First-principles data

crystal	space group	functional	remark	result
NaLaSn2O6	I-42m	PBE	doubtful	hole mass (harmonic mean over directions) 1.561 m_e
1T-vanadium(IV) telluride	-	PBE+D3(BJ)	-	net moment 0.2 μB/atom
BaVO2S	Pmm2	rev-vdW-DF2	-	net moment 0.2 μB/atom
CsGeCl3 (cesium trichlorogermanate)	R3m	PBEsol	-	volume 29 Å³/atom